First-principles data

crystal; space group; functional; result
Cs2GeVF6; Fm-3m; DFT-HSE06; calculated smallest valence-to-conduction band separation at the same k-point 3.47 eV
monoclinic Sc3SbSe2; C2/c; DFT-r2SCAN; "C11 139 GPa; C12 43.1 GPa; C13 58.4 GPa; C22 137 GPa; C23 57.8 GPa; C33 121 GPa"